| Formula | Space group | Functional | Remark | Enthalpy of mixing ΔH_mix from the Amm2 end members CsRbLi2Br4 and CsRbLi2Cl4 [meV per atom] |
|---|---|---|---|---|
| CsRbLi2Br2Cl2 | Amm2 | WC | doubtful: it includes the strain energy of another functional's geometry | 16.39 |